At the r2SCAN meta-GGA level, a hydroxyl's O at interstitial H (charge -1; with two electrons trapped on metals) in amorphous In-Ga mixed oxide with a molar In-to-Ga ratio of 1:1 (remark: such values missed their lab check; a learned potential made the glass; some sites may ionize in a larger cell; some sites aren't minima in HSE06; most sites include a lasting rearrangement of the glass; most sites are probably less stable than at charge +1) shows a mean magnitude of the ¹⁷O quadrupolar coupling constant C_Q over 16 sites of 5.09 MHz, a 16-site minimum of the magnitude of C_Q = eQV_zz/h for O-17 of 3.44 MHz, a maximum absolute nuclear quadrupole coupling constant C_Q of oxygen-17 among 16 sites of 6.90 MHz, a ¹⁷O C_Q magnitude std. dev. (1σ, 16 sites) of 0.91 MHz, a mean magnitude of the ¹⁷O quadrupolar coupling constant C_Q over the 3 sites coordinated by 2 In and 1 Ga of 4.47 MHz and a size of the quadrupole coupling C_Q of ¹⁷O (mean over the 4 sites where it's bonded to 3 In) of 5.45 MHz. At the HSE06 on r²SCAN geometries level, the O atom (of those within 4 Å) whose 1s level changes most at an O vacancy holding two H (charge 0) in amorphous InGaZnO₄ with a low mass density of 5.24 g cm⁻³ (remark: such values missed their lab check; a learned potential made the glass; some sites include a lasting rearrangement of the glass) shows a mean magnitude of the ¹⁷O quadrupolar coupling constant C_Q over 8 sites of 3.52 MHz, a 8-site minimum of the magnitude of C_Q = eQV_zz/h for O-17 of 1.19 MHz, a maximum absolute nuclear quadrupole coupling constant C_Q of oxygen-17 among 8 sites of 5.11 MHz and a ¹⁷O C_Q magnitude std. dev. (1σ, 8 sites) of 1.45 MHz.